Calculated properties

α-stannous sulfide (#62), H interstitial (H(i)), in the growth that favours it most; r2SCAN+rVV10 with HSE06 band edges; defect formation energy of the +1 charge state for E_F at the valence band edge 0.91 eV; defect formation energy of the -1 charge state for E_F at the valence band edge 2.74 eV
Cu2CdSiTe2S2 (#42), Tb-for-Cd substitution (Tb(Cd)), in the growth that favours it most; r2SCAN with HSE06 band edges; defect formation energy of the +1 charge state for E_F at the valence band edge 0.45 eV; defect formation energy of the 0 charge state for E_F at the valence band edge 1.60 eV; defect formation energy of the -1 charge state for E_F at the valence band edge 3.18 eV
LiCuCO3 (P21/c), Pm on Cu's site, in the growth that favours it most; r2SCAN with HSE06 band edges (remark: further charges may be stable); defect formation energy of the +2 charge state for E_F at the valence band edge 3.21 eV; defect formation energy of the +1 charge state for E_F at the valence band edge 4.45 eV; defect formation energy of the 0 charge state for E_F at the valence band edge 5.76 eV
Mg2Cd3TeS4 (I-4m2), Te vacancy, in the growth that favours it most; r2SCAN+rVV10 with HSE06 band edges; defect formation energy of the +2 charge state for E_F at the valence band edge 0.28 eV; defect formation energy of the +1 charge state for E_F at the valence band edge 0.90 eV; defect formation energy of the 0 charge state for E_F at the valence band edge 1.12 eV; defect formation energy of the -1 charge state for E_F at the valence band edge 2.19 eV; defect formation energy of the -2 charge state for E_F at the valence band edge 3.66 eV
spurrite Ca5Si2O8(CO3), N-for-O substitution (N(O)), site 4e at 0.26 0.7 0.21, in the growth that favours it most; r2SCAN with HSE06 band edges (remark: further charges may be stable); defect formation energy of the 0 charge state for E_F at the valence band edge 2.59 eV; defect formation energy of the -1 charge state for E_F at the valence band edge 4.68 eV
Cu2CdSiTe2Se2 (#42), F-for-Se substitution (F(Se)), in the growth that favours it most; r2SCAN+rVV10 with HSE06 band edges; defect formation energy of the +1 charge state for E_F at the valence band edge 1.16 eV; defect formation energy of the 0 charge state for E_F at the valence band edge 2.33 eV; defect formation energy of the -1 charge state for E_F at the valence band edge 3.52 eV
Zn2SiO4-III (Pnma), Zn on Si's site, in the growth that favours it most; r2SCAN with HSE06 band edges (remark: further charges may be stable); defect formation energy of the -1 charge state for E_F at the valence band edge 5.96 eV; defect formation energy of the -2 charge state for E_F at the valence band edge 9.16 eV
BaGa(BO3)F2 (#176), N-for-O substitution (N(O)), in the growth that favours it most; r2SCAN with HSE06 band edges (remark: further charges may be stable); defect formation energy of the +3 charge state for E_F at the valence band edge 0.24 eV; defect formation energy of the +2 charge state for E_F at the valence band edge 0.43 eV; defect formation energy of the +1 charge state for E_F at the valence band edge 1.70 eV; defect formation energy of the 0 charge state for E_F at the valence band edge 2.85 eV; defect formation energy of the -1 charge state for E_F at the valence band edge 6.04 eV